[DFT-HSE06] Z-phase TaCrN: V/N = 10.9 Å³ per atom
[HSE06+D3(BJ)] ZrTe2Se [P2_1/m] (remark: doubtful: this method may have relaxed the cell to another structure than the given one): electronic density of states near the Fermi level (within about 0.4 eV) = 0.166 states/eV per atom
[MACE-MPA-0 (machine-learned potential)] Mn2FeIn [F-43m] (remark: not the ground state; without LO-TO splitting): top zone-centre optical mode = 210 cm⁻¹
[DFT-HSE06] Zr2Ru [P-3m1], on the lattice of Ta2Ru: min. optical phonon freq. at Γ (imag. as negative) = 115.3 cm⁻¹